Formula, Symmetry, Method, Remark, Result
Fr2AgInCl6, Fm-3m, DFT (r2SCAN), -, "relative permittivity εr (electronic contribution, averaged over directions) 3.444; zero-frequency electronic refractive index (directional average) 1.856; birefringence n∥ − n⊥ relative to the optic axis 0.000"
CsNaMg₂As₂, P4mm, DFT (PBEsol), doubtful, "relative permittivity εr (electronic contribution, averaged over directions) 7.580; zero-frequency electronic refractive index (directional average) 2.753"